Relaxed structures from a DFT study of B on Ga's site at the Ga core of the 90° Shockley partial in GaSb (F-43m)

They can include metastable forms and reference structures, such as a clean host or a free molecule. Learned potentials proposed many of the starting structures, and made any amorphous part.

The defect in the dipole's cell (BGa287Sb288), relaxed in r2SCAN:
576
Lattice="21.2393 -21.3152 0.0118 23.7565 21.3152 -0.032 0 0 17.3492" pbc="T T T"
Sb 22.129 -18.207 0.015
Ga 24.608 -17.31 0.014
Sb 24.492 -14.653 0.01
Sb 16.975 -14.635 0.011
Ga 19.486 -13.746 0.014
Ga 26.959 -13.72 0.004
Sb 11.881 -11.093 0.022
Sb 19.444 -11.082 0.009
Sb 26.921 -11.078 0
Ga 21.955 -10.204 0.006
Sb 29.427 -7.567 -0.004
Sb 21.984 -7.544 0.007
Ga 24.492 -6.655 0.003
Ga 31.921 -6.714 0.017
Ga 9.306 -6.611 0.018
Ga 16.982 -6.637 -0.001
Sb 31.967 -4.061 0.016
Sb 17.103 -3.974 -0.003
Sb 24.61 -3.994 0.002
Sb 9.218 -3.944 0.022
Ga 4.145 -3.102 0.02
Ga 19.656 -3.103 0.001
Ga 27.12 -3.098 -0.006
Sb 20.007 -0.456 0.002
Ga 1.228 0.448 0.039
Sb 8.339 3.112 0.023
Sb 22.846 3.104 -0.003
Sb 38.352 3.063 0.006
Ga 25.371 4.011 -0.006
Ga 40.85 4.019 -0.009
Ga 17.924 4.068 0.048
Sb 33.096 6.605 0.024
Sb 18.068 6.691 0.009
Sb 25.496 6.668 -0.002
Ga 13.154 7.477 0.012
Ga 28.019 7.548 0.002
Ga 35.627 7.525 -0.005
Ga 20.551 7.567 -0.002
Sb 13.142 10.12 0.012
Sb 20.569 10.21 0.003
Sb 28.062 10.213 -0.001
Ga 15.606 11.033 0.03
Ga 23.056 11.109 -0.005
Ga 30.58 11.102 0.013
Sb 23.019 13.763 -0.009
Sb 30.557 13.773 -0.003
Ga 18.05 14.565 -0.013
Ga 25.511 14.656 -0.01
Sb 25.406 17.313 -0.017
Ga 20.399 18.179 -0.015
Sb 3.771 -0.447 0.103
Ga 8.605 0.432 0.092
Ga 33.07 3.91 0.069
Sb 15.581 13.67 0.07
Ga 34.465 -3.266 0.189
Sb 15.403 3.329 0.229
Ga 14.956 0.708 0.365
Sb 34.983 -0.685 0.695
Ga 12.68 0.711 1.35
Sb 37.621 -0.658 1.92
Sb 13.229 -3.852 2.007
Sb 12.165 3.289 2.026
Sb 30.628 -11.103 2.145
Ga 13.173 -6.542 2.096
Ga 15.858 -3.038 2.146
Sb 31.102 -0.503 2.122
Ga 26.276 0.46 2.093
Ga 42.51 0.471 2.141
Ga 7.044 4.054 2.125
B 14.312 4.148 2.125
Ga 9.421 7.586 2.099
Ga 24.113 18.188 2.149
Sb 18.393 -18.191 2.18
Ga 20.885 -17.292 2.184
Sb 20.754 -14.639 2.178
Sb 28.194 -14.623 2.154
Ga 15.658 -13.792 2.181
Ga 23.248 -13.755 2.175
Sb 15.651 -11.102 2.172
Sb 23.202 -11.099 2.171
Ga 33.132 -10.304 2.161
Ga 10.622 -10.159 2.194
Ga 18.176 -10.202 2.181
Ga 25.692 -10.204 2.172
Sb 33.117 -7.676 2.165
Sb 25.715 -7.552 2.17
Sb 10.635 -7.46 2.182
Sb 18.21 -7.527 2.186
Ga 20.74 -6.655 2.178
Ga 28.21 -6.675 2.162
Sb 5.452 -3.969 2.197
Sb 20.865 -3.992 2.184
Sb 28.302 -4.018 2.163
Ga 38.001 -3.274 2.169
Ga 30.798 -3.163 2.187
Ga 23.392 -3.093 2.168
Ga 7.959 -3.023 2.232
Sb 16.414 -0.424 2.244
Sb 23.726 -0.443 2.151
Ga 18.904 0.452 2.205
Sb 4.609 3.099 2.172
Sb 19.149 3.107 2.172
Sb 26.628 3.107 2.152
Ga 36.935 3.86 2.168
Ga 21.644 4.002 2.17
Ga 29.201 3.966 2.161
Sb 14.348 6.461 2.161
Sb 29.293 6.642 2.163
Sb 36.885 6.571 2.157
Sb 21.762 6.657 2.167
Ga 16.792 7.485 2.173
Ga 31.838 7.506 2.206
Ga 24.258 7.562 2.167
Sb 16.821 10.132 2.188
Sb 24.301 10.221 2.166
Sb 31.867 10.202 2.179
Ga 19.3 11.049 2.171
Ga 26.806 11.115 2.165
Sb 19.275 13.705 2.17
Sb 26.785 13.778 2.162
Ga 21.749 14.62 2.161
Ga 29.293 14.682 2.168
Sb 21.644 17.277 2.151
Sb 23.77 20.848 2.161
Ga 35.587 -6.821 2.276
Ga 5.084 0.454 2.255
Sb 34.286 3.009 2.292
Sb 35.559 -4.19 2.377
Sb 7.674 -0.362 2.424
Ga 33.547 0.442 2.612
Sb 12.642 -0.359 3.859
Sb 15.318 3.223 4.053
Ga 12.071 -2.961 4.222
Sb 41.225 -0.466 4.247
Ga 29.87 0.444 4.242
Ga 38.651 0.45 4.203
Ga 10.756 4.113 4.182
Sb 24.485 -14.656 4.344
Sb 16.972 -14.649 4.344
Ga 19.484 -13.757 4.345
Ga 26.963 -13.768 4.337
Sb 19.447 -11.095 4.343
Sb 26.908 -11.123 4.336
Ga 29.389 -10.255 4.318
Ga 14.394 -10.154 4.331
Ga 21.957 -10.214 4.34
Sb 21.989 -7.554 4.339
Sb 29.382 -7.623 4.329
Sb 14.41 -7.459 4.304
Ga 31.884 -6.86 4.333
Ga 24.492 -6.657 4.336
Sb 31.882 -4.241 4.331
Sb 24.608 -4.001 4.332
Ga 19.621 -3.081 4.348
Ga 27.112 -3.108 4.328
Sb 27.381 -0.453 4.304
Ga 1.246 0.457 4.329
Ga 15.112 0.519 4.329
Sb 22.86 3.105 4.336
Sb 38.321 3.096 4.321
Sb 8.274 3.228 4.294
Ga 17.856 4 4.285
Ga 25.387 4.007 4.327
Ga 40.846 4.006 4.309
Sb 18.035 6.643 4.338
Sb 10.656 6.735 4.256
Sb 25.512 6.671 4.328
Ga 13.155 7.515 4.288
Ga 20.523 7.534 4.332
Ga 35.628 7.51 4.337
Ga 28.036 7.561 4.328
Sb 13.137 10.155 4.312
Sb 20.555 10.182 4.333
Sb 28.086 10.235 4.328
Ga 23.04 11.093 4.333
Ga 30.609 11.145 4.338
Sb 23.007 13.748 4.33
Sb 30.618 13.834 4.33
Ga 18.05 14.587 4.346
Ga 25.497 14.641 4.326
Sb 25.383 17.296 4.32
Ga 20.406 18.196 4.315
Sb 22.137 -18.203 4.351
Ga 24.615 -17.305 4.353
Sb 11.882 -11.104 4.355
Ga 16.957 -6.6 4.354
Ga 9.386 -6.496 4.359
Sb 39.214 -4.079 4.361
Sb 17.046 -3.927 4.364
Sb 9.409 -3.786 4.36
Ga 4.112 -3.117 4.353
Sb 3.754 -0.459 4.355
Sb 19.988 -0.436 4.424
Ga 22.537 0.454 4.36
Sb 30.43 3.061 4.358
Sb 33.09 6.594 4.407
Ga 15.617 11.017 4.362
Sb 15.601 13.645 4.404
Ga 34.289 -3.292 4.542
Ga 33.054 3.897 4.467
Ga 8.787 0.653 4.699
Sb 33.8 -0.697 5.067
Ga 11.064 0.651 5.706
Sb 31.149 -0.675 6.262
Sb 37.664 -0.507 6.435
Ga 42.492 0.456 6.421
Sb 11.82 3.14 6.37
Ga 14.299 4.013 6.384
Ga 9.429 7.575 6.443
Sb 18.366 -18.203 6.514
Ga 20.865 -17.306 6.518
Sb 20.742 -14.648 6.518
Sb 28.195 -14.62 6.517
Ga 23.24 -13.767 6.515
Ga 15.706 -13.739 6.512
Sb 15.675 -11.067 6.496
Sb 23.191 -11.11 6.513
Sb 30.635 -11.107 6.483
Ga 33.134 -10.295 6.497
Ga 10.622 -10.164 6.524
Ga 18.197 -10.19 6.51
Ga 25.682 -10.221 6.503
Sb 33.118 -7.659 6.519
Sb 25.697 -7.571 6.507
Sb 10.633 -7.467 6.524
Sb 18.229 -7.526 6.505
Ga 20.755 -6.653 6.507
Ga 28.19 -6.712 6.5
Ga 13.168 -6.541 6.491
Sb 28.252 -4.069 6.504
Sb 5.427 -4.003 6.511
Sb 20.877 -3.996 6.503
Sb 13.211 -3.847 6.477
Ga 30.743 -3.277 6.479
Ga 37.96 -3.173 6.509
Ga 23.404 -3.099 6.504
Ga 7.921 -3.048 6.509
Ga 15.796 -2.959 6.532
Sb 23.749 -0.451 6.517
Ga 26.256 0.478 6.495
Sb 4.629 3.116 6.5
Sb 19.063 3.102 6.472
Sb 26.609 3.121 6.506
Ga 21.59 3.987 6.48
Ga 29.162 4.003 6.499
Ga 37.041 3.99 6.529
Ga 7.089 4.06 6.497
Sb 21.748 6.646 6.5
Sb 14.327 6.655 6.484
Sb 29.278 6.668 6.507
Sb 36.951 6.659 6.503
Ga 16.814 7.521 6.508
Ga 24.252 7.544 6.496
Ga 31.815 7.545 6.543
Sb 16.841 10.162 6.532
Sb 24.294 10.205 6.498
Sb 31.858 10.227 6.516
Ga 19.322 11.056 6.504
Ga 26.8 11.095 6.497
Sb 19.296 13.701 6.5
Sb 26.771 13.757 6.493
Ga 21.759 14.642 6.497
Ga 29.277 14.653 6.492
Sb 21.654 17.301 6.489
Ga 24.126 18.206 6.489
Sb 23.8 20.869 6.467
Ga 35.596 -6.812 6.577
Sb 35.566 -4.18 6.647
Sb 7.33 -0.434 6.622
Ga 4.853 0.453 6.56
Ga 18.655 0.462 6.57
Sb 34.519 3.062 6.638
Sb 16.039 -0.285 6.689
Ga 35.236 0.489 6.945
Sb 11.069 -0.412 8.211
Ga 30.134 0.445 8.546
Sb 14.443 -7.505 8.638
Ga 11.708 -3.003 8.554
Sb 27.547 -0.456 8.598
Sb 41.385 -0.465 8.629
Ga 38.902 0.435 8.554
Sb 30.465 3.089 8.641
Sb 15.501 3.245 8.634
Ga 10.695 4.09 8.56
Sb 10.649 6.714 8.609
Sb 22.137 -18.204 8.684
Ga 24.619 -17.309 8.678
Sb 24.494 -14.653 8.682
Sb 16.976 -14.634 8.686
Ga 19.487 -13.744 8.69
Ga 26.961 -13.724 8.675
Sb 11.881 -11.092 8.697
Sb 19.445 -11.08 8.687
Sb 26.926 -11.081 8.672
Ga 14.405 -10.185 8.668
Ga 21.956 -10.203 8.683
Ga 29.417 -10.211 8.653
Sb 29.429 -7.567 8.668
Sb 21.984 -7.542 8.684
Ga 24.493 -6.655 8.679
Ga 31.926 -6.723 8.681
Ga 9.301 -6.618 8.693
Ga 16.977 -6.619 8.668
Sb 31.969 -4.068 8.686
Sb 39.206 -4.101 8.655
Sb 9.21 -3.955 8.695
Sb 17.089 -3.951 8.655
Sb 24.608 -3.993 8.68
Ga 4.147 -3.1 8.694
Ga 19.647 -3.096 8.671
Ga 27.119 -3.098 8.67
Sb 19.993 -0.449 8.667
Ga 1.23 0.451 8.712
Ga 22.509 0.46 8.654
Sb 8.28 3.107 8.66
Sb 22.82 3.108 8.66
Sb 38.355 3.065 8.682
Ga 33.068 3.91 8.746
Ga 25.353 4.01 8.665
Ga 40.853 4.021 8.668
Ga 17.98 4.055 8.67
Sb 33.096 6.604 8.699
Sb 18.063 6.687 8.678
Sb 25.492 6.667 8.672
Ga 28.015 7.546 8.677
Ga 35.627 7.526 8.67
Ga 13.132 7.553 8.651
Ga 20.546 7.565 8.671
Sb 13.128 10.177 8.658
Sb 20.572 10.211 8.677
Sb 28.058 10.21 8.673
Ga 15.611 11.043 8.699
Ga 23.058 11.109 8.667
Ga 30.576 11.098 8.688
Sb 15.583 13.679 8.741
Sb 23.021 13.765 8.665
Sb 30.552 13.768 8.672
Ga 18.053 14.573 8.66
Ga 25.513 14.658 8.664
Sb 25.408 17.315 8.657
Ga 20.401 18.184 8.659
Sb 3.772 -0.445 8.778
Ga 8.599 0.429 8.76
Ga 34.466 -3.267 8.862
Ga 14.943 0.69 9
Sb 34.983 -0.686 9.368
Ga 12.66 0.665 10.015
Sb 37.621 -0.656 10.594
Sb 13.225 -3.853 10.68
Sb 11.881 3.154 10.7
Sb 28.193 -14.623 10.829
Ga 23.252 -13.756 10.849
Sb 15.651 -11.098 10.847
Sb 23.206 -11.1 10.846
Sb 30.629 -11.1 10.819
Ga 33.129 -10.292 10.835
Ga 25.698 -10.207 10.846
Sb 33.116 -7.667 10.841
Sb 25.719 -7.554 10.844
Ga 28.213 -6.676 10.836
Ga 13.172 -6.542 10.77
Sb 28.303 -4.02 10.837
Ga 38.003 -3.271 10.843
Ga 23.385 -3.088 10.842
Ga 15.852 -3.028 10.817
Sb 31.104 -0.51 10.796
Sb 23.716 -0.438 10.824
Ga 26.268 0.461 10.767
Ga 42.513 0.474 10.817
Sb 4.605 3.101 10.846
Sb 19.131 3.104 10.845
Sb 26.61 3.109 10.827
Ga 36.936 3.861 10.843
Ga 21.628 4.001 10.844
Ga 29.189 3.966 10.836
Ga 7.04 4.055 10.798
Ga 14.29 4.145 10.81
Sb 29.29 6.641 10.837
Sb 36.886 6.572 10.832
Sb 21.756 6.656 10.841
Sb 14.355 6.754 10.842
Ga 9.419 7.589 10.772
Ga 16.848 7.561 10.849
Ga 24.254 7.562 10.841
Sb 24.3 10.221 10.84
Ga 19.33 11.088 10.846
Ga 26.805 11.116 10.84
Sb 19.29 13.734 10.844
Sb 26.785 13.779 10.836
Ga 21.763 14.637 10.836
Ga 29.293 14.684 10.843
Sb 21.652 17.29 10.826
Ga 24.121 18.197 10.824
Sb 23.775 20.856 10.837
Sb 18.402 -18.188 10.855
Ga 20.898 -17.291 10.859
Sb 20.758 -14.638 10.853
Ga 15.659 -13.789 10.856
Ga 10.62 -10.159 10.869
Ga 18.173 -10.19 10.854
Sb 10.633 -7.461 10.856
Sb 18.204 -7.512 10.859
Ga 20.737 -6.648 10.852
Sb 5.455 -3.966 10.872
Sb 20.856 -3.984 10.857
Ga 30.802 -3.173 10.862
Ga 7.963 -3.019 10.908
Sb 16.402 -0.412 10.911
Ga 5.087 0.457 10.93
Ga 18.896 0.45 10.876
Ga 31.836 7.505 10.881
Sb 16.855 10.192 10.863
Sb 31.865 10.201 10.854
Ga 35.589 -6.819 10.951
Sb 34.287 3.007 10.967
Sb 35.56 -4.188 11.052
Sb 7.677 -0.356 11.098
Ga 33.548 0.44 11.286
Sb 12.667 -0.373 12.551
Ga 12.078 -2.967 12.905
Sb 41.227 -0.463 12.921
Ga 29.869 0.441 12.913
Ga 38.652 0.451 12.878
Ga 10.682 4.11 12.898
Sb 10.658 6.737 12.925
Sb 22.148 -18.199 13.032
Ga 24.63 -17.305 13.039
Sb 24.487 -14.656 13.021
Sb 16.973 -14.648 13.018
Ga 19.485 -13.755 13.017
Ga 26.965 -13.771 13.015
Sb 11.881 -11.103 13.03
Sb 19.447 -11.092 13.014
Sb 26.912 -11.125 13.013
Ga 29.393 -10.254 12.996
Ga 14.393 -10.15 13.006
Ga 21.958 -10.212 13.013
Sb 21.988 -7.552 13.011
Sb 29.383 -7.623 13.006
Sb 14.408 -7.454 12.981
Ga 31.889 -6.869 13.019
Ga 24.492 -6.656 13.008
Ga 16.953 -6.587 13.031
Ga 9.386 -6.495 13.035
Sb 31.884 -4.248 13.011
Sb 39.216 -4.072 13.037
Sb 24.606 -3.999 13.003
Sb 17.036 -3.909 13.047
Sb 9.412 -3.784 13.038
Ga 4.115 -3.114 13.029
Ga 19.615 -3.075 13.026
Ga 27.111 -3.108 13.001
Sb 3.76 -0.455 13.033
Sb 27.378 -0.453 12.975
Ga 1.252 0.461 13.007
Ga 22.53 0.458 13.035
Sb 15.423 3.114 12.996
Sb 22.834 3.11 13.022
Sb 30.427 3.059 13.029
Sb 38.323 3.097 12.995
Sb 8.217 3.229 13.004
Ga 17.91 3.985 13.012
Ga 25.368 4.006 13.005
Ga 40.849 4.007 12.982
Sb 18.032 6.638 13.017
Sb 25.508 6.67 13.003
Ga 20.519 7.532 13.009
Ga 35.628 7.51 13.011
Ga 13.131 7.595 13.008
Ga 28.033 7.561 13.002
Sb 13.122 10.215 13.017
Sb 20.558 10.184 13.008
Sb 28.084 10.235 13.003
Ga 15.621 11.029 13.042
Ga 23.043 11.093 13.01
Ga 30.608 11.146 13.013
Sb 23.01 13.749 13.005
Sb 30.619 13.835 13.004
Ga 18.053 14.595 13.023
Ga 25.5 14.643 13.002
Sb 25.386 17.299 12.995
Ga 20.408 18.2 12.99
Sb 19.981 -0.43 13.1
Ga 15.15 0.445 13.067
Ga 33.052 3.897 13.14
Sb 33.09 6.594 13.081
Sb 15.604 13.655 13.083
Ga 34.29 -3.294 13.218
Ga 8.795 0.662 13.374
Sb 33.8 -0.699 13.741
Ga 11.076 0.658 14.38
Sb 31.148 -0.675 14.935
Sb 11.825 3.147 15.049
Sb 37.663 -0.507 15.109
Ga 42.492 0.456 15.097
Ga 9.429 7.575 15.112
Sb 23.801 20.869 15.14
Sb 18.366 -18.203 15.189
Ga 20.866 -17.306 15.193
Sb 20.742 -14.648 15.192
Sb 28.194 -14.618 15.2
Ga 23.24 -13.767 15.191
Ga 15.706 -13.739 15.186
Sb 15.675 -11.067 15.169
Sb 23.191 -11.11 15.186
Sb 30.634 -11.106 15.164
Ga 33.134 -10.294 15.219
Ga 10.623 -10.163 15.199
Ga 18.197 -10.19 15.181
Ga 25.681 -10.22 15.177
Sb 33.117 -7.659 15.217
Sb 25.697 -7.571 15.18
Sb 10.634 -7.466 15.199
Sb 18.229 -7.526 15.176
Ga 20.755 -6.653 15.18
Ga 28.19 -6.712 15.176
Ga 13.168 -6.54 15.172
Sb 28.252 -4.069 15.177
Sb 5.429 -4.001 15.187
Sb 20.877 -3.995 15.175
Sb 13.212 -3.845 15.166
Ga 30.743 -3.278 15.154
Ga 37.96 -3.174 15.186
Ga 23.404 -3.099 15.176
Ga 7.924 -3.044 15.187
Ga 15.801 -2.974 15.247
Sb 23.749 -0.451 15.189
Ga 4.861 0.454 15.24
Ga 26.256 0.477 15.168
Sb 4.634 3.117 15.201
Sb 19.061 3.104 15.216
Sb 26.609 3.121 15.176
Ga 14.307 4.005 15.225
Ga 21.589 3.988 15.193
Ga 29.162 4.003 15.169
Ga 37.041 3.99 15.201
Ga 7.094 4.064 15.225
Sb 21.749 6.647 15.178
Sb 14.329 6.65 15.158
Sb 29.278 6.668 15.179
Sb 36.951 6.659 15.177
Ga 16.815 7.521 15.189
Ga 24.253 7.545 15.172
Ga 31.815 7.546 15.216
Sb 16.841 10.162 15.209
Sb 24.295 10.205 15.175
Sb 31.859 10.228 15.19
Ga 19.322 11.056 15.177
Ga 26.801 11.096 15.173
Sb 19.297 13.701 15.175
Sb 26.773 13.758 15.169
Ga 21.76 14.642 15.172
Ga 29.279 14.655 15.168
Sb 21.654 17.301 15.164
Ga 24.126 18.206 15.163
Ga 35.595 -6.812 15.258
Sb 35.565 -4.18 15.325
Sb 7.341 -0.429 15.299
Ga 18.669 0.461 15.261
Sb 34.519 3.061 15.31
Sb 16.065 -0.303 15.425
Ga 35.235 0.488 15.621
Sb 11.085 -0.376 16.902
Ga 11.715 -2.977 17.24
Ga 30.135 0.447 17.219
Ga 38.9 0.435 17.229
Ga 14.405 -10.188 17.343
Ga 29.413 -10.212 17.331
Sb 14.444 -7.509 17.315
Sb 39.204 -4.108 17.331
Sb 27.548 -0.456 17.27
Sb 41.383 -0.469 17.302
Ga 22.52 0.457 17.333
Sb 30.468 3.09 17.311
Ga 10.769 4.096 17.274
Sb 10.647 6.717 17.28
